| crystal | symmetry | method | formation energy [eV per atom] |
|---|---|---|---|
| Sc3AuAl3Sn2 | P-62m | DFT-r2SCAN | -0.6 |
| intermetallic Fe4ZnAl5 | Pmmm | DFT-r2SCAN | -0.2 |